Computed values

compound & system & theory & remark & W 4f7/2 binding energy (referenced to the Fermi level, calibrated to one measured line) [eV] & binding energy offset of the tungsten 4f7/2 photoemission peak from the substrate's own peak [eV] \\
\hline
bare W(110) & surface W atom (bonded to 10 W, and to Si of the adsorbate; level with the adsorbate-free surface's top heavy atom) beside reacted Si2Cl6 (split into ClSi (on W), Cl2Si (on W) and 3 × Cl (on W)), coverage 0.88 per nm² & RPBE ΔSCF on r²SCAN+rVV10 geometries & its lab check passed, but had no case like this; other products may be lower & 31.09 & -0.31 \\